Computed values

[r²SCAN+D3(BJ)] ordered TiPtS0.5Se3.5 [P3m1, no. 156], neutral S on the Se site (SSe) (site 4 of 7), 36-atom host supercell, chemical potentials taken from the elemental phases: defect formation enthalpy ΔH_f = -0.14 eV
[PET-OMat-S+D3(BJ) (machine-learned potential)] ordered In0.5Ga0.5N [Amm2, no. 38], neutral Ga vacancy (VGa) (site 2 of 2), 32-atom host supercell, chemical potentials taken from the elemental phases: defect formation enthalpy ΔH_f = 7.29 eV
[r²SCAN] HfNi2Si3 [C2/m, no. 12], neutral C in an interstitial position (C_i), 48-atom host supercell, chemical potentials taken from the elemental phases: defect formation enthalpy ΔH_f = 2.23 eV
[GGA-PBEsol] MoPd5 [Cmmm], neutral Pd vacancy (site 2 of 3), 36-atom cell, Mo-rich: defect formation enthalpy ΔH_f = 1.71 eV
[BEEF-vdW] Ca2IrSi [R3m, no. 160], neutral Si vacancy (VSi), 28-atom host supercell, chemical potentials taken from the elemental phases: defect formation enthalpy ΔH_f = 1.92 eV
[MACE-MPA-0 (machine-learned potential)] ScVPd14 [P4/mmm], neutral Pd vacancy (site 1 of 5), 32-atom cell, from the pure elements: defect formation enthalpy ΔH_f = 1.26 eV
[GGA-PBEsol] Zn3Al [P4/mmm, no. 123], neutral Zn on the Al site (ZnAl), in the aluminum-rich limit, using a cell of 32 atoms (remark: doubtful): defect formation enthalpy ΔH_f = -0.10 eV
[PET-OMAD-S (machine-learned potential)] Zr8C3N4 [C2/m, no. 12], neutral C on the N site (CN) (site 3 of 3), 30-atom host supercell, chemical potentials taken from the elemental phases: defect formation enthalpy ΔH_f = 2.13 eV